DFT results

We ran r2SCAN shifted to the HSE06 gap on monoclinic K2UTiN4 in P2/m, #10 and found that its refractive index at long wavelengths is 2.64, its electronic permittivity is 6.95, its refractive index at 589 nm is 2.94, its birefringence at long wavelengths is 0.709, its birefringence at 589 nm is 1.010 and its onset of direct absorption at 1 per μm is 2.46 eV. We ran r2SCAN+rVV10 shifted to the HSE06 gap on cubic Ba2AlPaS6 in Fm-3m, #225 and found that its refractive index at long wavelengths is 2.49, its electronic permittivity is 6.18, its refractive index at 589 nm is 2.67, its onset of direct absorption at 1 per μm is 2.91 eV, its calculated onset above band gap is 0.61 eV and its onset of direct absorption at 10 per μm is 3.05 eV. We ran r2SCAN+rVV10 shifted to the HSE06 gap on orthorhombic ordered RbI0.8Cl0.2 in Immm, #71 and found that its refractive index at long wavelengths is 1.68, its electronic permittivity is 2.81, its refractive index at 589 nm is 1.71, its birefringence at long wavelengths is 0.004, its birefringence at 589 nm is 0.005 and its Abbe number is 29. We ran r2SCAN+rVV10 shifted to the HSE06 gap on monoclinic Ag2In2GeSe6 in Cc, #9 and found that its refractive index at long wavelengths is 2.70, its electronic permittivity is 7.31, its refractive index at 589 nm is 3.00, its birefringence at long wavelengths is 0.061, its birefringence at 589 nm is 0.125 and its onset of direct absorption at 1 per μm is 1.65 eV. We ran r2SCAN shifted to the HSE06 gap on tetragonal Rb2PaUO6 in P4/mmm, #123 and found that its refractive index at long wavelengths is 1.95, its electronic permittivity is 3.79, its refractive index at 589 nm is 1.98, its birefringence at long wavelengths is 0.000, its birefringence at 589 nm is 0.000 and its Abbe number is 39. When monoclinic Nd4S3Br6 in C2/c, #15 is calculated with r2SCAN+rVV10 shifted to the HSE06 gap, the refractive index at long wavelengths is 2.23, the electronic permittivity is 4.96, the refractive index at 589 nm is 2.32, the birefringence at long wavelengths is 0.075, the birefringence at 589 nm is 0.090 and the Abbe number is 19. We ran r2SCAN+rVV10 shifted to the HSE06 gap on orthorhombic CsScNpSe5 in Cmcm, #63 and found that its refractive index at long wavelengths is 2.61, its electronic permittivity is 6.80, its refractive index at 589 nm is 2.96, its birefringence at long wavelengths is 0.225, its birefringence at 589 nm is 0.357 and its onset of direct absorption at 1 per μm is 1.54 eV. When GdTbO2S in P3m1 is calculated with r2SCAN shifted to the HSE06 gap, the refractive index at long wavelengths is 2.18, the electronic permittivity is 4.75, the refractive index at 589 nm is 2.24, the birefringence at long wavelengths is 0.004, the birefringence at 589 nm is 0.003 and the Abbe number is 29. We ran r2SCAN+U+rVV10 shifted to the HSE06 gap on Rb3CrCl6 in R-3c and found that its refractive index at long wavelengths is 1.66, its electronic permittivity is 2.75, its refractive index at 589 nm is 1.69, its birefringence at long wavelengths is 0.007, its birefringence at 589 nm is 0.007 and its Abbe number is 30. When MnSnF4 in C2 is calculated with r2SCAN+U+rVV10 shifted to the HSE06 gap, the refractive index at long wavelengths is 1.72, the electronic permittivity is 2.96, the refractive index at 589 nm is 1.76, the birefringence at long wavelengths is 0.067, the birefringence at 589 nm is 0.083 and the Abbe number is 26. We ran r2SCAN+rVV10 shifted to the HSE06 gap on LiSnCl3 in R3c and found that its refractive index at long wavelengths is 1.97, its electronic permittivity is 3.86, its refractive index at 589 nm is 2.03, its birefringence at long wavelengths is 0.016, its birefringence at 589 nm is 0.023 and its Abbe number is 21. When monoclinic Li3Ca2PaS6 in C2/m, #12 is calculated with r2SCAN shifted to the HSE06 gap, the refractive index at long wavelengths is 2.24, the electronic permittivity is 5.01, the refractive index at 589 nm is 2.35, the birefringence at long wavelengths is 0.030, the birefringence at 589 nm is 0.030 and the Abbe number is 15. We ran r2SCAN+rVV10 shifted to the HSE06 gap on monoclinic NdYNBr3 in C2/m, #12 and found that its refractive index at long wavelengths is 2.07, its electronic permittivity is 4.28, its refractive index at 589 nm is 2.14, its birefringence at long wavelengths is 0.061, its birefringence at 589 nm is 0.072 and its Abbe number is 22. We ran r2SCAN+rVV10 shifted to the HSE06 gap on cubic trisilicon octachloride in F-43c, #219 and found that its refractive index at long wavelengths is 1.74, its electronic permittivity is 3.02, its refractive index at 589 nm is 1.77, its Abbe number is 35, its onset of direct absorption at 1 per μm is 5.90 eV and its calculated onset above band gap is 0.00 eV. When orthorhombic LiHF in Fmmm, #69 is calculated with r2SCAN+rVV10 shifted to the HSE06 gap, the refractive index at long wavelengths is 1.36, the electronic permittivity is 1.84, the refractive index at 589 nm is 1.36, the birefringence at long wavelengths is 0.043, the birefringence at 589 nm is 0.045 and the Abbe number is 100. We ran r2SCAN+rVV10 shifted to the HSE06 gap on Cs2BaPbSb2 in Pmc21 and found that its refractive index at long wavelengths is 3.16, its electronic permittivity is 9.96, its refractive index at 589 nm is 3.85, its birefringence at long wavelengths is 0.352, its birefringence at 589 nm is 0.296 and its onset of direct absorption at 1 per μm is 0.88 eV. When olivine MgFeSiO4 is calculated with r2SCAN+U shifted to the HSE06 gap, the refractive index at long wavelengths is 1.74, the electronic permittivity is 3.01, the refractive index at 589 nm is 1.76, the birefringence at long wavelengths is 0.015, the birefringence at 589 nm is 0.015 and the Abbe number is 51. When SrAl2P2 in P63/mmc is calculated with r2SCAN shifted to the HSE06 gap, the refractive index at long wavelengths is 2.99, the electronic permittivity is 8.95, the refractive index at 589 nm is 3.60, the birefringence at long wavelengths is 0.130, the birefringence at 589 nm is 0.741 and the onset of direct absorption at 1 per μm is 2.07 eV. We ran r2SCAN+U+rVV10 shifted to the HSE06 gap on CsKMnCl4 in P21/m and found that its refractive index at long wavelengths is 1.65, its electronic permittivity is 2.71, its refractive index at 589 nm is 1.67, its birefringence at long wavelengths is 0.014, its birefringence at 589 nm is 0.015 and its Abbe number is 44. When BaSrOSe in Pca21 is calculated with r2SCAN+rVV10 shifted to the HSE06 gap, the refractive index at long wavelengths is 2.00, the electronic permittivity is 4.02, the refractive index at 589 nm is 2.09, the birefringence at long wavelengths is 0.012, the birefringence at 589 nm is 0.014 and the Abbe number is 15. We ran r2SCAN+rVV10 shifted to the HSE06 gap on trigonal Pb2SICl in P3m1, #156 and found that its refractive index at long wavelengths is 2.53, its electronic permittivity is 6.42, its refractive index at 589 nm is 2.75, its birefringence at long wavelengths is 0.022, its birefringence at 589 nm is 0.033 and its onset of direct absorption at 1 per μm is 2.89 eV. When triclinic Co(C2H8N2)(C2O4) in P-1, #2 is calculated with r2SCAN+rVV10 shifted to the HSE06 gap, the refractive index at long wavelengths is 1.64, the electronic permittivity is 2.70, the refractive index at 589 nm is 1.67, the birefringence at long wavelengths is 0.221, the birefringence at 589 nm is 0.243 and the Abbe number is 41. When rhombohedral Ag3TeS3Br in R3m, #160 is calculated with r2SCAN+rVV10 shifted to the HSE06 gap, the refractive index at long wavelengths is 2.55, the electronic permittivity is 6.48, the refractive index at 589 nm is 2.85, the birefringence at long wavelengths is 0.171, the birefringence at 589 nm is 0.266 and the onset of direct absorption at 1 per μm is 2.31 eV. We ran r2SCAN shifted to the HSE06 gap on monoclinic Na3Ca2AmO6 in C2/m, #12 and found that its refractive index at long wavelengths is 1.88, its electronic permittivity is 3.53, its refractive index at 589 nm is 1.93, its birefringence at long wavelengths is 0.093, its birefringence at 589 nm is 0.107 and its Abbe number is 21.